Task: estimate the SevenNet-0 (machine-learned potential) result for 2H-YCuO2.
Answer: energy of formation -2.41 eV per atom

Task: estimate the rVV10 result for TiSn4Se10 (titanium tin selenide) [#164].
Answer: energy of formation -0.44 eV per atom

Q: What does SevenNet-0 (machine-learned potential) give for InAl5N3As3 [#8]?
A: The energy of formation is -0.46 eV per atom.

Q: What does PET-MAD-S 1.6 (machine-learned potential) give for intermetallic RhPdZnAl [#99]?
A: The energy of formation is -0.83 eV per atom.

Task: estimate the r²SCAN result for Nb3Se (niobium selenide) [#223].
Answer: energy of formation -0.23 eV per atom

Task: estimate the MACE-MPA-0 (machine-learned potential) result for Ba4Sn11Ge [Imm2].
Answer: energy of formation -0.41 eV per atom

Q: What does LDA give for HfSnS3Se [#44] (remark: doubtful: it includes the strain energy of another functional's geometry)?
A: The energy of formation is -1.03 eV per atom.

Q: What does MACE-MPA-0 (machine-learned potential) give for PdSeS [P213]?
A: The energy of formation is -0.22 eV per atom.

Q: What does PBEsol give for ZrTiNbN3 (zirconium titanium niobium nitride) [#107]?
A: The energy of formation is -1.68 eV per atom.

Task: estimate the LDA result for Hf3CoPt2Ge3 (hafnium cobalt platinum germanide) [#38] (remark: doubtful: it includes the strain energy of another functional's geometry).
Answer: energy of formation -0.86 eV per atom

Task: estimate the MS1 result for In2AlAs3 [P-3m1] (remark: doubtful: it includes the strain energy of another functional's geometry).
Answer: energy of formation -0.10 eV per atom

Task: estimate the r2SCAN+rVV10 result for an atomically thin sheet of Ge2PtSe2Te2 [#12] (1 layer thick) (remark: doubtful: it includes the strain energy of another functional's geometry).
Answer: energy of formation -0.22 eV per atom

Q: What does vdW-DF2 give for CsTiO6I [#149] (remark: doubtful: it includes the strain energy of another functional's geometry)?
A: The energy of formation is -1.66 eV per atom.

Task: estimate the OFR2 result for MgTi2Pt2 [P4/mbm] (remark: doubtful: it includes the strain energy of another functional's geometry).
Answer: energy of formation -0.79 eV per atom

Task: estimate the HSE06 result for Rh4P4SeS3 [R3].
Answer: energy of formation -0.93 eV per atom

Q: What does r²SCAN give for ZrNiGe [Pnma]?
A: The energy of formation is -0.83 eV per atom.